First-principles data

Compound, Space group, System, Method, Remark, Result
trigonal TiBe₂C₂, P-3m1, -, r2SCAN, -, K0 233 GPa
K2MgSiTe4, I-42m, -, r2SCAN, -, ε∞ (r2SCAN) 5.66
hexagonal CuGa, P-6m2, -, G0W0@r2SCAN, -, hot-electron lifetime at 2 eV (G0W0) 15.6 fs; G0W0 electron inelastic scattering length at 2 eV 22.7 nm; G0W0 electron inelastic scattering length at 5 eV 5.7 nm; inelastic lifetime τ of 2 eV holes in the G0W0 approximation 18.7 fs; hole IMFP at 2 eV (G0W0) 14.0 nm
rhombohedral HfTi₂Nb₄, R-3m, (11-20) surface plane, r2SCAN, -, work function 4.34 eV
triclinic FeRh₁₅O₂₄, P1, -, r2SCAN+U, -, atomic volume 10.1 Å³/atom
rhombohedral Mo₂Tc₂C, R-3m, -, r2SCAN, -, atomic volume 13.3 Å³/atom
monoclinic Sr₂ScSbO₆, -, -, r2SCAN, -, interband spacing to the next-higher band at the electron band edge 0.36 eV; minimum splitting between the top two valence bands near the VBM 0.00 eV; effective hole mass mh* along the direction of smallest mass 2.28 m0; largest principal effective mass of holes 3.09 m0; energy separation between the VBM and the opposite-spin valence band edge 0.00 eV; VB1–VB2 splitting at the VBM 0.00 eV
InAl2F7, Pmc21, -, an optimally tuned hybrid with spin-orbit coupling, -, calculated electronic band gap 3.31 eV
rhombohedral BaCdPbP₂, R-3m, -, HSE06, -, calculated minimum direct band gap 0.48 eV
hexagonal Ba₃PdSi₅, P-62m, -, r2SCAN+rVV10, -, ρ_calc 4.83 g/cm3; energy above the lowest-energy combination of other phases -37 meV per atom; E_coh per atom 4.55 eV per atom; density of states at the Fermi energy 0.36 per eV per atom
orthorhombic VWN₂, Pbcm, -, r2SCAN, -, ρ_calc 11.11 g/cm3; energy above the lowest-energy combination of other phases 120 meV per atom; E_coh per atom 6.35 eV per atom
NbWTc2, Fm-3m, (211) surface, r2SCAN, -, surface formation energy 3.02 J/m^2
Aurivillius-phase Sr₂Bi₄Ti₅O₁₈, Aea2, -, r2SCAN+rVV10, -, ρ_calc 7.09 g/cm3; energy above the lowest-energy combination of other phases 4 meV per atom; E_coh per atom 5.86 eV per atom; density of states at the Fermi energy 0.00 per eV per atom
orthorhombic BaSr₃Cu₂O₆, Pmm2, (0 0 1) surface plane, r2SCAN, -, surface formation energy 0.49 J/m^2
Ti2PTe2, R-3m, -, optB86b-vdW, -, ρ_calc 5.85 g/cm3; energy above the lowest-energy combination of other phases -20 meV per atom; density of states at the Fermi energy 0.47 per eV per atom
cubic Li₃Cu₁₂Si₄, I-43d, -, r2SCAN, -, shear modulus G 59 GPa; Young's modulus 154 GPa
tetragonal GaBP₂, I-42d, -, r2SCAN, -, K0 121 GPa
hexagonal GaHf₃N₂, P6₃/mmc, -, r2SCAN+rVV10, -, enthalpy of formation -1.49 eV per atom
AgPb2Cu2V3O12, I41/a, -, r2SCAN+U, the magnetic order is undecided, net magnetic moment μ 0.00 Bohr magnetons per atom
rhombohedral Y₂Os₃Cu, R-3m, -, "Meep, on r2SCAN", -, contrast for dense lines and spaces on the mask 93.9 %; mask-induced best-focus difference between two pitches 8.3 nm
ZnAl4ON4, R3m, -, r2SCAN, -, shear modulus G 100 GPa; Young's modulus 256 GPa
cubic pyrochlore Bi₂Ti₂O₇, -, (4 1 1) surface plane, r2SCAN, perhaps lowered by a distortion, surface formation energy 0.97 J/m^2
cubic TaVTc₂, Fm-3m, (1 1 0) surface plane, r2SCAN, -, surface formation energy 3.15 J/m^2
Na2MgCd3Al2Te8, P1, -, HSE06, -, calculated electronic band gap 2.34 eV
Bi2SiO5, Cmc21, -, "r2SCAN+rVV10 with the gap of HSE06, with independent particles", -, film extinction coefficient at 193 nm 1.24; index of refraction of the film at 193 nm 2.76
orthorhombic YBeGe₂, Cmcm, -, "r2SCAN+rVV10, from the Fermi surface", -, mean free-carrier plasma frequency ωpl 5.77 eV
orthorhombic Mg₂AsN₃, Cmc2₁, -, HSE06, -, enthalpy of formation -0.54 eV per atom
orthorhombic Ga₃B₁₇N₁₈, Amm2, -, HSE06, -, atomic volume 17.7 Å³/atom
Pd2In2Ga, P-3m1, (11-20) surface, r2SCAN, -, work function 4.49 eV
hexagonal ScBeSi, P6₃/mmc, (10-11) surface plane, r2SCAN, -, surface formation energy 1.80 J/m^2
Y2Al2C3, R-3m, "temperature: 600, bands: hse06, doping: 20", "Boltzmann transport at a constant relaxation time (r2SCAN's bands fitted to HSE06's, with spin-orbit coupling)", -, "Seebeck coefficient at 600 K and an electron concentration of 10²⁰ cm⁻³ in the constant relaxation time approximation -169 uV/K; electron m*_cond at n = 10²⁰ cm⁻³ and 600 K 0.28 m0; Nv*K* for electrons (n = 10²⁰ cm⁻³, T = 600 K) 4.7; maximum n-type power factor at 600 K (τ = 10 fs) 29.8 μW/(cm K²); (S²σ)_max for electron doping along the highest-PF axis (CRTA, τ = 10 fs, T = 600 K) 39.5 μW/(cm K²); n-type power factor anisotropy at 600 K (best-axis peak over worst-axis value at the same doping) 3.8"
rhombohedral RbNaNb₂Se₄, R3m, -, r2SCAN+rVV10, -, atomic volume 21.9 Å³/atom